Calculated properties

Formula  System  Method  Remark  Relative energy of the identically strained bulk counterpart (unstrained monoclinic P21/c bulk taken as zero) [meV per cation]
Pca2_1 ZrO2 (011) slab in vacuum (8 cation layers)  polar c axis, +3% in-plane biaxial strain, unpassivated, face labels refer to the polarization before relaxation  LDA on r2SCAN+rVV10 geometries  not checked against measurements  145.2
a free-standing (010) film of 6 cation layers cut from polar orthorhombic (Pca21) HfO2  polar axis c, at +3% biaxial strain, bare  r2SCAN+rVV10  not checked against measurements  117.7
a free-standing (100) film of 8 cation layers cut from tetragonal (P42/nmc) Hf0.5Zr0.5O2  indexed on a 3.6 × 3.6 × 5.2 Å cell, Hf and Zr in alternate planes, at -1.5% biaxial strain, bare  r2SCAN on r2SCAN+rVV10 geometries  not checked against measurements  135.0